Simulation summary

Mn3 N2 (I4/mmm, no. 139)
functional: r2SCAN
magnetization M: 1.72 Bohr magnetons per atom

Al (R-3m, no. 166)
functional: r2SCAN
elastic constant C13: 61.74 GPa
elastic constant C33: 154.3 GPa
elastic constant C44: 26.42 GPa
Poisson's ratio (Voigt–Reuss–Hill average): 0.330
longitudinal sound speed in the polycrystalline material: 6.984 km s⁻¹
polycrystalline transverse sound velocity: 3.520 km s⁻¹
expt.: Al (Fm-3m): Poisson's ratio 0.345 (isotropic), longitudinal speed of sound 6420 m/s (298 K, rolled), transverse speed of sound 3.1 km/s (torsion wave in bar)